Simulation summary

r2SCAN ΔSCF on r2SCAN+rVV10 geometries run on bare W(110), surface W atom (bonded to 10 W, and to Cl and Ti of the adsorbate; 0.1 Å above the adsorbate-free surface's top heavy atom; one of 2 alike) beside the adsorbed product of the step TiCl2* → TiCl* + Cl* (earlier: TiCl4 dissociates at its bond to Cl, then the fragment gives Cl to the face), coverage 0.88 per nm² (remark: its lab check passed, but had no case like this; the product may have lower forms) finished: W 4f7/2 binding energy (referenced to the Fermi level, calibrated to one measured line) = 31.30 eV, W 4f7/2 binding energy shift relative to the substrate peak = -0.09 eV, initial-state term of ΔE_B(W 4f7/2) relative to the substrate line = 0.03 eV, core-hole screening contribution to the W 4f7/2 BE shift relative to the substrate signal = -0.12 eV